First-principles data

InAlS2 in I4/mcm
functional: r2SCAN
heat of formation: -1.02 eV/atom

trigonal Ga2Ni2Pb in P-3m1
functional: PBEsol
heat of formation: -0.11 eV/atom